Calculated properties

## Si(111) terminated with 1 ML H (one per top Si atom) and carrying an extra 3.5 H/nm², removal of one surface atom as SiH2(g), 1.15 nm² surface cell
r²SCAN+rVV10 results
remark: not checked against measurements; a rebuilt layer, which a real surface needn't reach; an upper bound
E_rem, lowest value among the sites found, any ligands sourced from the surface: 3.01 eV

## tetragonal SrTiO3(001), SrO-ended, hydroxylated and restructured, bearing OH bridged between two Sr as well as lattice OH, with 5.0 OH nm⁻² replaced by F, removal of one surface atom as SrF2(g), 1.21 nm² surface cell
r²SCAN+rVV10 results
remark: not checked against measurements; an upper bound
E_rem, lowest value among the sites found, any ligands sourced from the surface: 4.31 eV